Computed values

compound, space group, case, functional, result
TaScO4, P2_1/c, -, r2SCAN, calculated band gap 3.2 eV
Cs4PbSi3, P-43n, -, HSE06, calculated Eg (direct) 1.97 eV; calculated Eg^SOC 1.73 eV; ρ 3.99 g/cm^3; energy above the lowest-energy combination of other phases 9 meV/atom
Ba3MgTe2S3, P63/m, -, r2SCAN+rVV10, atomic volume 31 Å³ per atom
half-Heusler PtLuSb, F-43m, "temperature: 300, bands: hse06, doping: 19", r2SCAN's bands fitted to HSE06's (with spin-orbit coupling), HSE06+SOC band gap of the bands used (negative for band overlap) 0.22 eV
orthorhombic GeS, -, -, HSE06, "smallest vertical energy difference, up to 5 eV, between the electron band and the next band near the conduction band edge in HSE06 0.00 eV; smallest in-plane principal effective mass of electrons from HSE06 0.17 mₑ; in-plane electron effective mass anisotropy m*_max/m*_min (HSE06) 2.1"
HfTe, P-6m2, -, PBEsol, ρ 11.21 g/cm^3; energy above the lowest-energy combination of other phases -13 meV/atom; total density of states (TDOS) at EF 0.08 per eV per atom
Ti3ScB6C, R3m, -, r2SCAN, shear modulus 239 GPa; Young's modulus E 538 GPa
BeCl2, I-43m, (111) face, r2SCAN, γ_surf 0.2 J m⁻²
ZnCdSi2P4, I-4, -, HSE06, "κph at 300 K along the most thermally conductive direction, from the BTE at the HSE06 level 16.40 W/m·K"
CdTe3, Im-3m, (411) face, r2SCAN+rVV10, ionization potential (IP) 5.2 eV
MnPbO3, P6_3mc, -, r2SCAN+U, ρ 8.47 g/cm^3; energy above the lowest-energy combination of other phases 83 meV/atom
AuPd2Y, P4/mmm, spin-orbit: if heavy, "the Boltzmann equation for a metal (r2SCAN, scaled by Ziman's formula, with PBEsol's spin-orbit correction)", "r2SCAN Ziman electron-phonon resistivity at 77 K, SOC-corrected where applicable 2.17 uOhm cm"
YCa3O4, Cmmm, -, r2SCAN, net spin moment 0.0 μ_B/atom
HfCd3Na2O6, Fddd, (102) face, r2SCAN, γ_surf 0.9 J m⁻²
HgMg13Si7, R3, -, r2SCAN, shear modulus 49 GPa; Young's modulus E 114 GPa
TiAlCs2O3N, R3, -, DD-RSH-CAM with spin-orbit coupling, calculated DD-RSH-CAM minimum direct gap minus fundamental gap 0.00 eV